First-principles data

We ran B3LYP-D4/C-PCM with no outer waters on [PbCl(H2O)3]+ in aqueous media (distorted seesaw, singlet) and found that its O–H bond length for the most positively charged H is 0.972 angstrom, its ZPE is 187.9 kJ mol⁻¹ and its coordination number of Pb is 4.
We ran r²SCAN on Cu in the symmetric tilt Σ3(111)/[1-10] GB of fcc Al (Γ = 1/0.83 atoms/nm²) (remark: only its sign was checked against measurements) and found that its Rice-Wang strengthening energy per solute atom (positive = strengthening, negative = embrittling), solute in its most stable site on either fracture surface is 0.03 eV and its ΔW_sep per unit area with the solute on its preferred fracture surface, at the most stable site is 0.01 J/m2.
We ran r²SCAN on an In atom (bonded to 7 O; to 6 O without the defect; 2.94 Å from the defect) at interstitial H (charge -1; as a hydroxyl; nearest metals Ga at 2.3 Å, In at 2.5 Å, In at 2.7 Å, In at 2.7 Å and In at 2.9 Å) in amorphous In-Ga oxide (In:Ga = 1:1) (remark: not checked against measurements; a learned potential made the glass; metals trap two of the electrons, and in HSE06 such forms are almost never as stable as charge +1; without the cell's charged background, about 0.2 eV higher per unit of positive charge; with the core hole its sign may differ) and found that its initial-state ΔBE(In 1s) vs. the In mean in the defect-free film is 0.04 eV and its In 1s binding energy shift without final-state effects, relative to the same atom in the absence of the defect is -0.04 eV.
We ran PBEsol + Boltzmann transport with a constant mean free path on Cu4Nb5Si4 [I4/m] (cell and coordinates from the r²SCAN meta-GGA) (remark: the same calculation in r2SCAN missed its lab check) and found that its effective carrier density derived from the magnitude of the averaged Hall coefficient at 295 K is 3.02 ×10²² cm⁻³ and its Hall mobility per nm of mean free path at 295 K is 0.748 cm²/(V s).
We ran PBEsol with a finer k-mesh on r²SCAN+rVV10 geometries on a shorted capacitor of polar (Pca21) Hf0.5Zr0.5O2 (001) between C-ended TaC(111) electrodes (8 cation planes thick, ordered alloy, rock-salt TaC strained to fit the film, single domain, polarization counted from cubic fluorite) (remark: the same calculation in HSE06 missed its lab check; an electrode reconstructed; an interface reacted) and found that its electron Schottky barrier height with polarization pointing away from the interface is 1.91 eV, its conduction-band offset from the electrode Fermi level (P toward the interface) is 2.10 eV, its depth of the valence-band maximum below the electrode Fermi level (P away from the interface) is 2.18 eV and its hole barrier Φh at the interface with positive bound polarization charge is 2.00 eV.
We ran rev-vdW-DF2 on SiH adsorbed on Sc/Si-terminated ScSi(010) (axes c < a < b) (remark: this method missed its lab check; the program warned about an electronic state) and found that its formation energy relative to SiH4(g) and H2(g) is -0.84 eV.
We ran DD-PBE0 on r²SCAN+rVV10 geometries on the Ruddlesden–Popper (RP) compound Ba3Zr2O7 ((001) film at +2% biaxial strain, space group Cmcm) (remark: not checked against measurements) and found that its calculated energy gap is 4.97 eV.
When polar orthorhombic (Pca21) HfO2 with 6.25% Ce on the cation sites, the dopants filling adjacent cation planes in turn, normal to the b axis (unclamped Hf30Ce2O64 supercell, homogeneous polarization inversion via centrosymmetric Pbcm, O shifting across the cation planes) is calculated with HSE06 on r²SCAN+rVV10 geometries (remark: not checked against measurements), the transition-state energy for polarization switching, relative to the initial polar state is 199.2 meV per formula unit.
When CH3C(CH2)(CH3)NH2* on the Mo/N-terminated β-Mo2N(001) surface is calculated with r²SCAN+rVV10//rev-vdW-DF2 (remark: the same calculation in rev-vdW-DF2 missed its lab check), the formation energy w.r.t. CH4(g) + NH3(g) + H2(g) is 1.44 eV.
When Re substituting for Ge (Re_Ge) in α-GeTe [R3m] is calculated with DD-RSH-CAM (remark: a charge may not be stable; this method missed its lab check on levels), the 0–0 transition energy for electron capture starting from charge state +1 is 0.27 eV, the dFC (electron capture, initial charge state +1) is 0.08 eV, the photoluminescence peak energy for radiative recombination of a conduction-band electron with the defect in charge state +1 is 0.19 eV and the emission bandwidth at room temperature for electron capture by a center of charge +1 is 0.16 eV.
We ran r²SCAN+rVV10 on r²SCAN geometries on a single interstitial Li atom in a-SnO2 (charge state +1, averaged over cells) (remark: not checked against measurements; a learned potential made the glass; may be too low, as a lower state was found) and found that its barrier to diffuse 10 Å from its lowest-energy site is 1.83 eV.
When a C atom (bonded to 3 H and N; one of 8 alike) of intact adsorbed Zr(NMe2)4 on a-InGaZnO4 (6.9 OH/nm²) (surface coverage 0.86 nm⁻²) is calculated with r²SCAN on r²SCAN+rVV10 geometries (remark: one small patch, and a learned potential made the glass; the surface is metastable, as it has a lower form; at best metastable, as a reacted form is lower), the atoms-in-molecules (AIM) charge on C in the ground state is 0.41 e, the Q_Bader of C (final state, incl. core-hole charge) is -0.72 e, the Bader electrons gained by the adsorbate upon core-hole creation (overestimates the charge transfer) is 0.13 and the peak-to-peak variation of the initial-state carbon 1s shift among like atoms is 0.68 eV.